With DFT-HSE06, we obtain for an In dangling bond with two As and one O back bonds near the interface between Al2O3 and In-terminated InAs(001) (0.5 Å into the InAs from interface 2, the lower cation-terminated (001) face of InAs against Al2O3) (remark: one site in one model; shallow levels aren't counted; a nearby site is lower; a lower state of another sort isn't counted) a stable charge state for EF from EV to EC in InAs of 1 e.
Calculations on interstitial H near the interface of HfO2 on In-terminated InAs(001) (4.7 Å into the amorphous HfO2 from interface 2, the lower cation-terminated (001) face of InAs against HfO2, bonded to 1 O at charge +1, bonded to 2 Hf at charge -1) with HISS (remark: one site in one model; shallow levels aren't counted) yield a stable charge state for EF from EV to EC in InAs of 1 e.